According to PBEsol on rescaled r2SCAN geometries, B_i migration in intermetallic Ru2Al3 [I4/mmm, #139] (remark: not checked against measurements) has a classical energy barrier to three-dimensional migration (no ZPE) of 2.17 eV and a 3D diffusion barrier with r2SCAN zero-point correction of 2.14 eV. According to r2SCAN+rVV10, a single Pt adatom at a B step (with a triangular microfacet) of Os(0001) has a nearest-neighbor Os distance at the step foot of 2.57 Å, an adatom Bader charge at the step's foot of -0.39 e and an absolute value of the Hirshfeld magnetic moment at the step's foot of 0.00 μB. At the PBEsol ΔSCF on r2SCAN+rVV10 geometries level, a surface Ti atom (bonded to 2 F and 4 O, and to O of the adsorbate; 1.4 Å below the adsorbate-free surface's top heavy atom) beside intact adsorbed iPrOH on fluorinated anatase TiO2 (101), terminal F density 5.2 nm⁻², bridging F density 5.2 nm⁻² (θ = 0.86 nm⁻²) (remark: its lab check passed, but had no case like this; its calibration, in a metal, may not carry over; less sure, as electrons probably drifted into a level that the hole pulls down; functionals disagree widely; less sure for a transition metal in a compound) shows a Ti 2p3/2 BE (vs. E_vac of the adsorbate-free surface, one-point calibration to experiment) of 465.26 eV. According to HSE06 on r2SCAN geometries, 4H-SiC:Ti (P63mc, [Ti] = 3.0×10²¹ cm⁻³, 6.25% of Si sites) (charge-neutral periodic doping, quasicubic site bonded to 4 carbon atoms, cell fixed to the undoped r2SCAN lattice, dopant site symmetry 3m, no spin-orbit interaction) (remark: not checked against measurements; another form is close in energy, and other methods may prefer it) has an average energy of the next-to-lowest Ti d-derived level within the conduction band, referenced to the valence-band maximum of 5.61 eV, a lower band edge of the next-to-lowest Ti d level inside the conduction band, above E_V of 5.41 eV, a top of the second-lowest Ti d sub-band lying in the conduction band relative to the valence band maximum of 5.94 eV, an occupation of the second Ti d level from the bottom within the conduction band of 0.0 % and a percentage of the second-lowest Ti d level in the conduction band residing on the Ti atom of 33 %. According to r2SCAN+rVV10, the reaction Si-O + HCl → Si-Cl + H-O of one molecule with one Si-O bond in amorphous SiO_x (x = 1.75) in a supercell of composition Si40O70 (at one 1.64 Å bond picked for a low product, with the attacked Si bonded to 3 O and 1 Si, and the leaving O to 2 Si at an angle of 139° to the bond, before the molecule comes) (remark: the glass is a bond-switching model) has a net charge on the attacked Si by Bader partitioning of 2.63 e and a Bader charge q(O) of the leaving atom of -1.63 e. At the HSE06-D3(BJ)//r2SCAN+rVV10 level, the reaction NH3(g) + C2H5* → NH2* + C2H6(g) (exchange with a surface group; the molecule's H atom bonds to the surface group's C atom, and the rest of the molecule stays on the surface) at a surface In atom on otherwise unpassivated InN(11-20) surface (N-H at a neighbouring site, 1.40 nm² periodic surface cell) (remark: not checked against measurements; the barrier may be largely the molecule's release from another site; the path ends above the lowest product, and the step's own rise may be far lower) shows a maximum uphill energy along the full pathway through desorption, from any state to any later one of 1.90 eV. At the r²SCAN level, a molybdenum–vacancy defect pair (Mo_In–V_In) in bixbyite In2O3 (defect charge 0, sites: In (6 × O at 2.18 Å) and In (6 × O at 2.13–2.23 Å)) (remark: such values missed their lab check) shows an initial-state chemical shift of the oxygen 1s binding energy for one atom 1.4 Å from the centre of the defect, referenced to the perfect lattice of 1.30 eV, an initial-state chemical shift of the oxygen 1s binding energy for one atom 1.5 Å from the centre of the defect, referenced to the perfect lattice of 0.61 eV, an O 1s E_B(defective) − E_B(pristine), initial state only, single atom, 3rd highest value of 3 kinds of site at 2.8 Å from the defect centre of -0.80 eV, an O 1s BE shift vs. defect-free bulk in the initial-state approximation (single atom 2.8 Å from the defect centre, 2nd highest in value of 3 environments at this distance) of 0.40 eV, an O 1s binding energy shift from the defect-free crystal in the initial-state approximation, for one atom 2.8 Å from the defect centre (highest value of 3 site types at this distance) of 0.97 eV and an O 1s binding energy shift from the defect-free crystal in the initial-state approximation, for one atom 3.0 Å from the defect centre (lower value of 2 site types at this distance) of -0.81 eV. According to harmonic transition-state theory on optB88-vdW//rev-vdW-DF2, the reaction H2* → 2 H* on Al-terminated Al3Ta(110) precovered with 17.2 Al per nm² (periodic surface cell of 1.4 square nanometres) (remark: the same calculation in rev-vdW-DF2 missed its lab check on clean surfaces' barriers; a stray imaginary mode, so a lower structure may lie near) has a 200 °C forward rate constant, log10(k/s⁻¹) of -1.5, a 300 °C forward rate constant, log10(k/s⁻¹) of 0.4 and a 400 °C forward rate constant, log10(k/s⁻¹) of 1.8. At the HSE06 on r2SCAN geometries level, a Ga atom (bonded to 5 O; 2.56 Å from the defect) at interstitial H (charge +1; as a hydroxyl; nearest metals Ga at 2.5 Å, Ga at 2.6 Å, Ga at 2.6 Å, Ga at 2.7 Å and Ga at 3.3 Å) in amorphous Ga-Zn-O with Ga:Zn = 5:1 (remark: such values missed their lab check; a learned potential made the glass; includes a lasting rearrangement of the glass) shows a ⁷¹Ga QCC (C_Q) of -20.7 MHz. According to ωB97M-V/SMD//B3LYP-D4 with no outer waters, the aqueous conversion of [Zr(C8H4O4)(OH)2(H2O)3] (capped octahedral, singlet, ligand bound by 2 carboxyl O) to [Zr(C8H4O4)(OH)2(H2O)2] (octahedral, singlet, ligand bound by 2 carboxyl O) (balanced by liquid water; ligand, in any protonation state: phthalate) (remark: not checked against measurements) has a standard Gibbs free energy change at 25 °C of -5.0 kJ mol⁻¹. At the r2SCAN+rVV10 level, Ba-substituted rocksalt SrO (8 Ba_Sr per 16-f.u. cell) (one quasirandom arrangement, vanishing stress tensor, sp. gr. P1, pseudocubic directions labeled so that a ≤ b ≤ c) (remark: this method missed its lab check) shows an ω_soft (E ∥ a) of 96 cm^-1, a frequency of the b-polarised soft phonon of 129 cm^-1, a soft-mode frequency along the c axis of 129 cm^-1, a soft-mode fraction of the ionic dielectric constant along a of 0.23, a soft-mode fraction of the ionic dielectric tensor component ε_ion,bb of 0.19 and a relative contribution of the soft mode to the lattice dielectric constant along c of 0.22. At the LC-ωPBE-D3(BJ)/SMD//B3LYP-D4 with no outer waters and a literature proton hydration energy level, the 2-electron reduction of [PtCl2(OH)2(H2O)2] to [PtCl2(OH)2]²⁻ in water with release of 2 H2O (remark: the same calculation in ωB97M-V/SMD missed its lab check; the method's mean absolute error on like measurements is 0.44 V) shows a standard reduction potential vs. SHE of 0.69 V. According to PBE0-D3(BJ) on r2SCAN+rVV10 geometries, one Ne atom in amorphous phase of SnO2 (deepest energy well in a single cell, centered 2.35 Å from the closest atom of the undisturbed matrix, with a closest contact of 2.45 Å between Ne and O) (remark: not checked against measurements; a learned potential made the glass) has a dissolution energy (referenced to the free gas, negative if favorable) of 0.69 eV. At the rev-vdW-DF2 level, gaseous GaC12H33OSi3, the monomer of Ga2(C4H11OSi)2(CH2SiMe3)4 (C4H11OSi has SMILES C[Si](C)(C)C[O-], CH2SiMe3 has SMILES C[Si](C)(C)[CH2-]) (from the crystal with space group P-1, 2 formula units per primitive cell) shows a magnitude of the molecular dipole of 1.63 D and a lowest harmonic vibrational frequency of 26 cm^-1. According to GGA-PBEsol, the band of the Si-O stretch of O bonded to two Al and Si (one mode per cell) at the reacting site after the step O-H* + SiPh(OMe)3 → O-SiPh(OMe)2* + MeOH on hydroxyl-terminated α-Al2O3(0001) (15.3 μ-OH/nm²) (slab model with a cell area of 1.4 nm²) (remark: not checked against measurements; the product may have lower forms; rough, from few k-points) has an infrared intensity per cell, sum of the two in-plane polarizations of 6.1 km/mol. At the binary-encounter-Bethe (BEB) theory on G0W0 levels//ωB97X-D3(BJ) level, gaseous ZnCl2(NH3) (name: amminedichlorozinc) (remark: not checked against measurements) shows a peak position of the electron-impact ionization cross section of 77 eV. According to HSE06-D3(BJ)//r2SCAN+rVV10 with a ωB97M-V cluster correction, the etch step (*O)SiF3 + SF4(g) → *OSF3 + SiF4(g) (SF4 breaking the last Si-O back bond; once the site has reacted with 2 HF) on amorphous SiO2 with a surface OH density of 4.1 nm⁻² (at the Si atom initially coordinated to three F at 1.56, 1.57 and 1.57 Å and one O at 1.60 Å, breaking the 1.60 Å bond, 1.45 nm² supercell) (remark: r2SCAN+rVV10 missed its lab check on barriers; one patch of a glass that a learned potential made; one site of one small amorphous model; the surface is metastable, as it has a lower form) has an activation energy of the reverse reaction starting from the adsorbed products of 0.20 eV. At the r²SCAN level, an O atom (bonded to 2 In and 1 Ga; 2.88 Å from the defect) at an O vacancy holding one H (charge -1; as H on metal; the missing O was bonded to 1 In, 1 Ga and 1 Zn; nearest metals Ga at 1.5 Å, In at 1.9 Å, Zn at 2.4 Å, Ga at 3.4 Å and Ga at 3.6 Å) in amorphous In-Ga-Zn-O (In:Ga:Zn = 2:1:1) (remark: such values missed their lab check; a learned potential made the glass; it may ionize in a larger cell; metals trap two of the electrons, and in HSE06 such forms are almost never as stable as charge +1) shows a nuclear quadrupole coupling constant C_Q of ¹⁷O of 4.85 MHz and an electric field gradient asymmetry parameter of 0.40. According to DD-PBE0 on HSE06 geometries, gallium-site platinum (Pt_Ga) in wurtzite GaN [P63mc, #186] (charge +2, spin 1/2, about Cs symmetry, nucleus: Ga with 4 N at 1.92 to 1.97 Å, 3.29 Å from the atom with the most spin, mean of 2 alike) has an e²qQ/h for ⁶⁹Ga of 19.7 MHz and a site spin magnetisation (Voronoi-cell integration) of 0.009 electrons. According to r²SCAN, Mn substituting for Mo at the (103)[010] symmetric tilt grain boundary in C11b MoSi2 (substituting on the most compressed Mo site, one solute atom per 0.99 nm²) (remark: not checked against measurements) has an energy change on moving the solute from a substitutional site in bulk MoSi2 to the segregation site of -0.19 eV. At the HSE06 ΔSCF level, a Si atom (bonded to 1 F at 1.60 Å and 3 Si at 2.34 to 2.36 Å; bonded to the added F; 0.8 Å into the Si from the interface) at a Si dangling bond (backed by three Si, a centre of the Pb family) with added F (charge 0; 0.1 Å into the Si from the interface) in a stack of SiO2 layer on the (110) surface of silicon (remark: atoms' shifts narrowly missed their lab check; one small model of the interface; the frozen core made Si's shifts 12% too large in test molecules) shows a Si 2p core-level shift (CLS) referenced to the same atom in the defect-free cell of 1.04 eV. According to LAK, Si replacing Ti in the TiN(001)/m-HfO2(010)/TiN(001) stack with 7.5 additional O per square nanometre (electrode surface layer at interface 1, local coordination 5×N + 1×O, areal concentration 9.4×10¹³ cm⁻²) (remark: one site in one model; not checked against measurements) has a formation energy at the electrode Fermi level, referenced to Si and hcp Ti of 2.96 eV. At the ωB97M-V/C-PCM//B3LYP-D4 level, the aqueous oxidation of the Si-Si bond of SiH2-Si on an edge of a ten-atom cage cut from silicon and capped with H, as on a (100) face (a cluster model of silicon) by H2O2 with HCl (3 further explicit waters, etchant at 1 mol/L, its parts already together, one-step oxidation) (remark: this method missed its lab check) shows an activation free energy at 25 °C (largest rise from the reactants or any earlier minimum) of 140.5 kJ mol⁻¹ and a log10 of the Eyring rate constant per bond (s⁻¹) at 25 °C and 1 M preassociated etchant of -11.8. According to r2SCAN ΔSCF on HSE06 geometries, a Si atom (bonded to 4 C at 1.88 to 1.91 Å; 4.2 Å from the defect's centre; 5.3 Å into the 4H-SiC from the interface) at interstitial H (charge +1; 1.9 Å into the 4H-SiC from the interface) in a stack of SiO2 (nitrided) on SiC (4H polytype, (11-20) plane) (remark: atoms' shifts narrowly missed their lab check; one small model of the interface; the frozen core made Si's shifts 12% too large in test molecules) has a Si 2p core-level shift (CLS) referenced to the same atom in the defect-free cell of 0.40 eV. At the r²SCAN level, zirconium boride (ZrB2) [P6/mmm, #191] (AlB2-type phase, stretched in the [2-1-10] direction under uniaxial stress conditions) (remark: past the first instability in r2SCAN) shows a transverse strain ε_⊥ orthogonal to [0001] and the load under an applied tensile strain of 27.5% of -0.8 %, a transverse strain ε_⊥ orthogonal to [0001] and the load under an applied tensile strain of 30% of -1.1 % and a transverse strain ε_⊥ orthogonal to [0001] and the load under an applied tensile strain of 32.5% of -1.5 %. At the rev-vdW-DF2//r2SCAN+rVV10 level, the etch step *HfBr + HBr(g) → *HfBr-Br + H (on 1 O), where Br is shared with Hf (HBr splitting its H-Br bond; once the site has reacted with 1 HBr) on m-HfO2(-111), clean surface (in-plane supercell area: 1.31 nm2) (remark: not checked against measurements; other bonds change too; the product isn't quite the equation's) shows a ΔE_rxn (separated reactants → product) of -0.78 eV. At the r2SCAN with semicore states level, a Zn atom (bonded to 4 O at 1.91 to 2.09 Å) (the higher in coupling of 2 such) in amorphous Ga-Zn-O with Ga:Zn = 2:1 (defect-free quenched configuration #3) (remark: such values missed their lab check; a learned potential made the glass) shows a C_Q (e²qQ/h) of ⁶⁷Zn of 25.0 MHz. At the transition-state theory on r2SCAN+rVV10 level, the etch step *YF3 + HF(g) → *YF3-F + H (on 1 O), where F is shared with Y (HF splitting its H-F bond) on fluorinated bixbyite Y2O3(111), with 9.3 F per nm² (lateral cell size: 1.94 nm²) (remark: not checked against measurements; the surface has many forms, and lower ones may exist) shows a log10(r/s⁻¹) for barrier crossing per vacant site from the gas at 1 Torr and 250 °C of 1.5, a log10(r/s⁻¹) for barrier crossing per vacant site from the gas at 1 Torr and 600 °C of 2.1, a log10 of the rate constant in s⁻¹ for reaction from the adsorbed state at 25 °C of -3.8, a log10 of the rate constant in s⁻¹ for reaction from the adsorbed state at 250 °C of 3.3 and a log10 of the rate constant in s⁻¹ for reaction from the adsorbed state at 600 °C of 7.2. According to GGA-PBEsol, Sn diffusion in bulk Cu (remark: the same calculation in r2SCAN missed its lab check) has an E_m(Sn_Cu–V_Cu) of 0.86 eV. According to r2SCAN+rVV10 on rev-vdW-DF2 geometries, an ordered monolayer of the thiol C18H38S (R-SH → RS* + ½ H2, R = octadecyl) on pristine RuAl(110) (5.32 × 10¹⁴ molecules/cm², 2 per cell) (remark: not checked against measurements; r2SCAN+rVV10's magnetism here may be an artefact) has a reaction energy per molecule relative to the uncoated surface and gas-phase molecules (negative = favorable) of -3.52 eV and a work function of the bare surface of 4.81 eV. According to r²SCAN, an O atom (bonded to 1 In, 1 Ga and 1 Zn; 2.76 Å from the defect) at an O vacancy (charge +2; the missing O was bonded to 1 In, 1 Ga and 1 Zn; nearest metals Ga at 1.9 Å, Zn at 2.0 Å, In at 2.6 Å, Ga at 3.3 Å and Ga at 3.3 Å) in amorphous In-Ga-Zn-O (In:Ga:Zn = 2:1:2) (remark: such values missed their lab check; a learned potential made the glass; includes a lasting rearrangement of the glass) has a nuclear quadrupole coupling constant C_Q of ¹⁷O of 5.05 MHz and an electric field gradient asymmetry parameter of 0.44. According to r²SCAN, Pd on Si's site at the perfect 60° dislocation in Si [Fd-3m] (Burgers vector 1/2⟨110⟩, line along ⟨110⟩, glide plane (111), core structure: glide set, with a 5/7 ring and its core atoms paired along the line, one defect per 15.4 Å of line) (remark: this method missed its lab check; the clean dislocation would itself be charged) has a defect–dislocation binding energy for q = 0, positive for attraction of 1.93 eV.